a-InGaZnO (In:Ga:Zn = 2:3:1), In atom (bonded to 5 O; 3.64 Å from the defect) at an O vacancy holding one H (charge -1; as H on metal; the missing O was bonded to 2 In and 2 Ga; nearest metals Ga at 1.8 Å, In at 2.4 Å, Ga at 2.5 Å, In at 3.1 Å and In at 3.3 Å) by r2SCAN meta-GGA (remark: not checked against measurements; a learned potential made the glass; it may ionize in a larger cell; metals trap two of the electrons, and in HSE06 such forms are almost never as stable as charge +1; without the cell's charged background, about 0.2 eV higher per unit of positive charge; with the core hole its sign may differ) → initial-state chemical shift of the In 1s binding energy from its mean in the defect-free film 0.25 eV, initial-state ΔBE(In 1s) vs. the same atom without the defect 0.06 eV